First-principles data

LDA predicts that BaSrAl2F10 in C2 (on the lattice of BaSrGa2F10) has an electron effective mass of 0.53 electron masses.

HSE gives C₂Cr₂N₃Ti₃ in I4mm a magnetic moment of 0.5 μB per atom.

PET-OMat-S (machine-learned potential) predicts that As₂Ta in C2/m (shear strain of +1.5% between the [010] and [001] directions) has an energy relative to the unstrained cell of 1.155 meV/atom and a shear stress of 1.319 GPa.

r2SCAN+D3(BJ) predicts that C16 Al₂Cu (-2.4% equibiaxial strain in (100)) (remark: doubtful) has an energy relative to the unstrained cell of 12.50 meV/atom.

LDA gives ClCsK₂O in P4/mbm a formation energy of -1.8 eV per atom.

r²SCAN predicts that Cu₂Ta in Immm has a formation energy of 0.2 eV per atom.

As measured, TiFeO3 (ilmenite, R-3) has a formation enthalpy of -1232 kJ/mol, or -2.5538 eV/atom (298 K). GGA-PBEsol gives TiFeO3 in R3c a formation energy of -2.3 eV per atom.

SG4 gives CoGa₄IrSc₂ in Amm2 a density of states within about 0.2 eV of the Fermi level of 0.682 states/eV per atom.

PET-MAD-S 1.6 (machine-learned potential) predicts that C₂N₂NbTi₃ in R-3m has a bulk modulus of 257 GPa.

GGA-PBEsol gives F₆SrV in Fm-3m a bulk modulus of 53 GPa.

As measured, O4SiZr (I41/amd) has a refractive index of 1.923 (zircon, white light). HSE06+BSE predicts that O₄SiZr in I4₁/amd has a binding energy of the lowest direct exciton of 0.915 eV, an energy of the lowest bright exciton of 5.873 eV and a refractive index at 589 nm with excitons of 2.034.

GGA-PBEsol predicts that PbTa6C3Ge4 in R3m has a volume of 18 Å³ per atom.

HSE predicts that F₃O₃Tl₃W in R3 has a formation energy of -1.9 eV per atom.

GGA-PBEsol predicts that AlHfN₃Nb in P-3m1 (P-3m1-type order, 33% pairs of dissimilar atoms) has a formation energy of -1.4 eV per atom.

SCAN predicts that AlF₆W in Fm-3m has a calculated band gap of 0.0 eV.

GW (G0W0@HSE06) gives HLaS in P-6m2 a calculated smallest direct gap of 3.868 eV.

GGA-PBEsol gives AsIn₂Mg₄N₈P in Pm a volume of 12 Å³ per atom.

GLLB-SC predicts that BrCCa₂INP in Pm (remark: doubtful) has an electron effective mass of 1.69 electron masses.

HSEsol predicts that LiPd₂Zn in Fm-3m has a volume of 13 Å³ per atom.

GW (G0W0@r2SCAN) gives CdPb₃Te₄ in R-3m a calculated band gap of 0.7 eV.

r2SCAN+rVV10 predicts that C32H34N2O2Se2 in P-1 has an electron effective mass of 2.65 electron masses.

r²SCAN predicts that MgZn₂ in C2/c (+1.5% equibiaxial strain in (001)) (remark: doubtful: two programs disagree under PBEsol) has a lattice constant a of 8.602 Å, a lattice constant c of 5.745 Å and a mean distance to the nearest neighbour of 2.724 Å.

HSE predicts that FeO₆Sb₂ in P-31m (P-31m-type order, 33% pairs of dissimilar atoms) has a magnetic moment of 0.5 μB per atom.

MACE-MPA-0 (machine-learned potential) predicts that AuCoGa₂La in P4/nmm has a lowest optical phonon at the zone centre (negative if imaginary) of -69.69 cm⁻¹.

HSE predicts that BaTaNO2 in Imma has a calculated smallest direct gap of 1.382 eV and a hole mass (harmonic mean over directions) of 0.348 m_e.

r²SCAN gives Hg₂Pb₂SeTe₃ in Pmm2 a formation energy of -0.3 eV per atom.

AM05 gives stannite Cu₂HgSe₄Sn ((001) plane strained biaxially by +2%, remaining dimensions unchanged) an energy relative to the unstrained cell of 7.358 meV/atom and a mean in-plane stress, positive in tension of 2.235 GPa.

mBJ predicts that Ge₃Se₃SnTe in Amm2 ((100) plane strained biaxially by +2%, remaining dimensions unchanged) has a calculated band gap of 0.5 eV.

LC-ωPBE gives SrPbW2O8 in I-4 (on the lattice of BaSrW2O8) a calculated band gap of 10.4 eV.

EV93 predicts that YCuSn2S4 in P2/m has an electron effective mass of 0.68 electron masses.

r²SCAN predicts that Ta3W13 in Amm2 (at 7.5 GPa) has a calculated band gap of 0.0 eV.

HSE gives Au₃CsK₂Sb₂ in R-3m an onset of strong absorption (10 per μm) of 2.210 eV, a reflectance at 589 nm of 33.39 %, a refractive index at 589 nm of 3.719, an extinction coefficient at 589 nm of 0.256, a refractive index at 193 nm of 1.214 and an extinction coefficient at 193 nm of 1.237.